{"formula": "Cs4SnO4", "sg": "C2/c", "xc": "GGA-PBE", "mean first-shell distance at the Cs site [Å]": 3.136}